- bulk solid phase of MnCl2 (space group R-3m), etch reaction MnCl2(s) + THF(g) → MnCl2(THF)(g): rev-vdW-DF2//r2SCAN+rVV10 (remark: only r2SCAN+rVV10 has a lab check's verdict) overall reaction energy per atom removed 0.98 eV
- bulk solid phase of CaO (space group Fm-3m), etch reaction CaO(s) + 2 HCl(g) + 2 NH3(g) → CaCl2(NH3)2(g) + H2O(g): RPBE//r2SCAN+rVV10 (remark: only r2SCAN+rVV10 has a lab check's verdict) overall reaction energy per atom removed -1.58 eV
- bare CuO(111) surface, reaction Cu* + 2 HCl(g) + PMe3(g) → Cu vacancy holding 2 H + CuCl2(PMe3)(g) at a top Cu atom (originally bonded to 3 O), simulation cell with a 1.39 nm² cross-section parallel to the surface: r2SCAN+rVV10 (remark: not checked against measurements; another spin state is close in energy; r2SCAN+rVV10 distorts this crystal's cell) overall reaction energy per atom removed -2.18 eV
- (01-12) InF3, reaction In* + 3 F* + H2O(g) → In vacancy + InF2(OH)(g) + HF(g) at a top In atom (originally bonded to 6 F), simulation cell with a 1.17 nm² cross-section parallel to the surface: rev-vdW-DF2//r2SCAN+rVV10 (remark: r2SCAN+rVV10 missed its lab check on which materials etch) overall reaction energy per atom removed 4.50 eV
- amorphous-state ZrF4, reaction Zr* + 4 F* + 2 CH3OH(g) → Zr vacancy + ZrF2(OCH3)2(g) + 2 HF(g) at a top Zr atom (originally bonded to 6 F), simulation cell with a 1.39 nm² cross-section parallel to the surface: rev-vdW-DF2//r2SCAN+rVV10 (remark: r2SCAN+rVV10 missed its lab check on which materials etch; one site of one small amorphous model) overall reaction energy per atom removed 3.16 eV
- fluorinated monoclinic ZrO2(-111), with 18.0 F per nm², reaction Zr* + 4 F* + 2 CH3COOH(g) → Zr vacancy + ZrF2(CH3COO)2(g) + 2 HF(g) at a top Zr atom (originally bonded to 6 F; already out on the surface, 6.4 Å from its lattice site), in a rebuilt form of the surface, 1.33 nm² cell: rev-vdW-DF2//r2SCAN+rVV10 (remark: r2SCAN+rVV10 missed its lab check on which materials etch; the surface has many rebuilt forms, and lower ones may exist; the surface is metastable, as it has a lower form) overall reaction energy per atom removed 2.32 eV
- ZnF2(110), reaction Zn* + 2 F* + CH3COOH(g) → Zn vacancy + ZnF(CH3COO)(g) + HF(g) at a top Zn atom (originally bonded to 5 F), 1.65 nm² cell: ωB97M-V//r2SCAN+rVV10 (remark: r2SCAN+rVV10 missed its lab check on which materials etch) overall reaction energy per atom removed 3.63 eV
- (100) AgCl, reaction Ag* + Cl* + HBr(g) → Ag vacancy + AgBr(g) + HCl(g) at a top Ag atom (originally bonded to 4 Cl), simulation cell with a 1.81 nm² cross-section parallel to the surface: ωB97M-V//r2SCAN+rVV10 (remark: r2SCAN+rVV10 missed its lab check on which materials etch; the whole slab distorted, so it may not be the real surface) overall reaction energy per atom removed 2.82 eV
- β-ZrF4(100) with one added ZrF4 unit, reaction Zr* + 4 F* + 3 HNMe2(g) → ZrF(NMe2)3(g) + 3 HF(g) at the added Zr atom (originally bonded to 6 F), 1.54 nm² cell: r2SCAN+rVV10 (remark: this method missed its lab check on which materials etch) overall reaction energy per atom removed 5.58 eV
- bulk CaF2 (space group Fm-3m), etch reaction CaF2(s) + 2 C2H6(g) → Ca(C2H5)2(g) + 2 HF(g): HSE06-D3(BJ)//r2SCAN+rVV10 (remark: only r2SCAN+rVV10 has a lab check's verdict) overall reaction energy per atom removed 10.20 eV
- bulk SnF4 (space group I4/mmm), etch reaction SnF4(s) + 2 Hdmae(g) → SnF2(dmae)2(g) + 2 HF(g) (dmae = 2-dimethylaminoethoxide): rev-vdW-DF2//r2SCAN+rVV10 (remark: only r2SCAN+rVV10 has a lab check's verdict) overall reaction energy per atom removed 0.32 eV
- bulk BaF2 (space group Fm-3m), etch reaction BaF2(s) + 2 HI(g) → BaI2(g) + 2 HF(g): r2SCAN+rVV10 overall reaction energy per atom removed 3.33 eV
- bulk FeCl2 (space group C2/m), etch reaction FeCl2(s) + CH4(g) → FeCl(CH3)(g) + HCl(g): r2SCAN+rVV10 overall reaction energy per atom removed 4.18 eV
- fluorinated anatase TiO2(101), with 10.3 F per nm², reaction Ti* + 4 F* + 3 HI(g) → Ti vacancy + TiFI3(g) + 3 HF(g) at a top Ti atom (originally bonded to 4 O and 2 F), 1.16 nm² cell: rev-vdW-DF2//r2SCAN+rVV10 (remark: r2SCAN+rVV10 missed its lab check on which materials etch) overall reaction energy per atom removed 3.82 eV
- bulk solid phase of CdF2 (space group Fm-3m), etch reaction CdF2(s) + CH3OH(g) → CdF(OCH3)(g) + HF(g): rev-vdW-DF2//r2SCAN+rVV10 (remark: only r2SCAN+rVV10 has a lab check's verdict) overall reaction energy per atom removed 2.87 eV
- MgF2(110), reaction Mg* + 2 F* + Htfac(g) → Mg vacancy + MgF(tfac)(g) + HF(g) (tfac = trifluoroacetylacetonate) at a top Mg atom (originally bonded to 5 F), 1.58 nm² cell: RPBE//r2SCAN+rVV10 (remark: r2SCAN+rVV10 missed its lab check on which materials etch) overall reaction energy per atom removed 3.70 eV
- bulk solid phase of ScF3 (space group Pm-3m), etch reaction ScF3(s) + CH3SH(g) → ScF2(SCH3)(g) + HF(g): r2SCAN+rVV10 overall reaction energy per atom removed 4.68 eV
- bulk solid phase of LaCl3 (space group P63/m), etch reaction LaCl3(s) + Hacnac(g) → LaCl2(acnac)(g) + HCl(g) (acnac = 4-iminopent-2-en-2-olate): RPBE//r2SCAN+rVV10 (remark: only r2SCAN+rVV10 has a lab check's verdict) overall reaction energy per atom removed 1.41 eV